First-principles data

Formula & Space group & Case & Method & Result \\
\hline
Bi₃Ca₅ & No. 193 & - & r²SCAN & crystal density 5.27 g cm⁻³; atomization energy per atom 3.19 eV atom⁻¹; DOS at E_F 0.102 per eV per atom \\
ZnTl₃F₅ & No. 215 & - & r²SCAN & net spin moment 0.00 μB per atom \\
Ga₂Ni₂Si & No. 164 & (011̄2) slab & RPBE & carbon adsorption energy calculated with the RPBE functional 2.92 eV; oxygen adsorption energy calculated with the RPBE functional 0.20 eV; DFT-RPBE ΔΔE_ads(C − O) 2.73 eV \\
WS3 & P21/m & - & r2SCAN+rVV10 & calculated bandgap energy 0.00 eV \\